wurtzite ZnO (space group P63mc), N on O's site next to S on O's site, charge +2, spin 1/2, about C1 symmetry, nucleus: Zn with 3 O at 1.92 to 1.95 Å and 1 S at 2.33 Å, 3.24 Å from the atom with the most spin by HSE06 hybrid DFT (remark: the isotropic part lacks core polarization) -> principal ⁶⁷Zn hyperfine value (smallest in size) -4.05 MHz, principal ⁶⁷Zn hyperfine value (middle in size) -6.07 MHz, principal ⁶⁷Zn hyperfine value (largest in size) -6.71 MHz